When Ga(HF2)F2 (space group Immm) is calculated with r²SCAN+rVV10, the formation energy from the elements is -2.42 eV/atom.
When CoInSn2 (space group I4/mmm) is calculated with r2SCAN, the formation energy from the elements is 0.07 eV/atom.